First-principles data

Within PBE+D4, ordered In0.5Ga0.5S (#187) is found to have a mean electron mass of 0.15 m_e.

NbTa5N6 (#174) was studied in PET-OMAD-S (machine-learned potential), where its shear modulus (Hill average) equals 176.2 GPa, its Young's modulus (Hill average) equals 439.7 GPa, its elastic constant C11 equals 483.5 GPa, its elastic constant C12 equals 206.5 GPa, its elastic constant C13 equals 153.5 GPa and its elastic constant C33 equals 622.5 GPa.

Within DFT (PBEsol), NbSiC2 (#156) is found to have a density of states within about 0.4 eV of the Fermi level of 0.284 states/eV per atom.

Within DFT (PBEsol), Mo2ZrSi2 (I4/mmm) is found to have a density of states within about 0.2 eV of the Fermi level of 0.897 states/eV per atom.